Simulation summary

## nitrogen segregated at the Ru(0001)∥Ta-terminated WC-type TaN(0001) coincidence interface, one solute atom per 1.01 nm², with TaN strained 2.2% and 2.2% to fit a 16:13 surface-cell match at 13.9° rotation
r²SCAN results
remark: not checked against measurements; an idealized interface, with no sites tried inside the TaN
minimum segregation energy over all sites, relative to an interstitial site in bulk Ru (negative if bound): -3.16 eV

## B at the [1-100](11-21) STGB in hcp Ru (tilt axis [1-100], boundary plane (11-21)), replacing ruthenium 0.7 Å from the grain-boundary plane, one solute atom for every 0.84 nm²
r²SCAN results
remark: this method missed its lab check
ΔE_seg from a bulk Ru interstitial site (negative = attractive): -0.06 eV